First-principles data

Compound & Symmetry & Functional & Remark & Result \\
\hline
Cu3NbTe3S & R3m & r2SCAN+rVV10 and r2SCAN & - & mean LO phonon frequency ω_LO 25 meV \\
WGe2 & I4/mmm & r2SCAN + spin-orbit coupling & The undoped crystal's own electrons and holes change the coefficient by 10 μV/K or more up to 10²¹ per cm³ at 300 K, up to 10²¹ at 600 K and up to 10²¹ at 900 K, and the second set's often at heavier doping and lower temperature too. Those values, of which some even have their sign reversed, hang on the overlap, and on giving electrons and holes the same relaxation time. HSE06 gives these bands no gap & undoped thermopower at room temperature with ∇T along a 14 uV/K; undoped thermopower at 600 K with ∇T along a 21 uV/K; undoped thermopower at 900 K with ∇T along a 26 uV/K; thermopower S (undoped, c direction, 300 K) -29 uV/K; thermopower S (undoped, c direction, 600 K) -52 uV/K; thermopower S (undoped, c direction, 900 K) -68 uV/K \\